* TlLa(SeO3)2 (C2/c, No. 15): HSE06 hybrid DFT computed Eg^dir 4.93 eV, computed Eg (with SOC) 4.81 eV, computed lowest direct energy gap with spin–orbit effects 4.83 eV
* intermetallic Ta6Al7 (R-3m, No. 166): r2SCAN meta-GGA reflectivity (450 nm) 53 %, reflectivity (550 nm) 55 %, reflectivity (633 nm) 56 %, reflectivity (650 nm) 56 %
* Hf4InC2S (P-6m2, No. 187): r2SCAN meta-GGA mean atomic volume 16.2 Å^3/atom
* LaMgSi (P4/nmm): r2SCAN meta-GGA Re(ε) at 633 nm 15, absorptive part ε2 of the complex permittivity for 633 nm light 27
* La3Pd2Si2N3 (I4/mmm): r2SCAN meta-GGA (remark: metallic, and in good metals electrons carry most of the heat) B/G 2.20, P-wave velocity VP 5.62 km s⁻¹, shear wave velocity 2.99 km s⁻¹, average sound speed v_avg 3.34 km s⁻¹, Debye temp. 385 K, lower limit of lattice thermal conductivity 0.97 W/mK
* tricopper silicide (Cu3Si) (I4/mmm, No. 139): r2SCAN meta-GGA ratio of absorption cross-section to particle volume for a small sphere suspended in water at wavelengths of 400 to 700 nm 23 μm²/μm³, ratio of absorption cross-section to particle volume for a small sphere suspended in water at wavelengths of 700 to 1350 nm 2.5 μm²/μm³
* CsTaSBr4 (C2): r2SCAN+rVV10 formation energy -1.38 eV/atom
* HoCd (Pm-3m): r2SCAN meta-GGA average Bader volume of Ho 19.3 Å³, average Bader volume of Cd 31.4 Å³